Simulation summary

Calculations on Ni2PtSi [P4/mmm, No. 123] with DFT (r2SCAN) yield a width of the hyperbolic region of 0.00 eV and an average interband contribution to Im(ε) in the 800–2500 nm range of 35.

Calculations on Ca2Cu2Sn3 [C2/m, No. 12] with DFT (r2SCAN) yield a width of the hyperbolic region of 0.00 eV and an average interband contribution to Im(ε) in the 800–2500 nm range of 36.